Q: What does r2SCAN give for an O atom (bonded to 2 Ga and 1 Zn; 3.16 Å from the defect) at interstitial H (charge -1; as H on metal; nearest metals Zn at 1.7 Å, In at 1.9 Å, Zn at 3.0 Å, Ga at 3.3 Å and Ga at 3.5 Å) in underdense amorphous InGaZnO4 of density 5.53 g/cm³ (remark: such values missed their lab check; a learned potential made the glass; usually not the lowest form at this charge)?
A: The ¹⁷O C_Q is 4.64 MHz and the EFG tensor asymmetry is 0.66.